First-principles data

| crystal | method | remark | result |
|---|---|---|---|
| ScS(100) [Fm-3m] on LuMg(100) [Pm-3m] | r2SCAN+rVV10 | - | work of separation 2.24 J/m²; shortest distance across 2.58 Å; contact potential -0.483 eV |
| Zr2InN(0001) [P6_3/mmc] on SrSnO3(010) [Pnma], coincidence cell 2 | r2SCAN+rVV10 | this method failed a lab check: work of separation | work of separation 4.14 J/m² |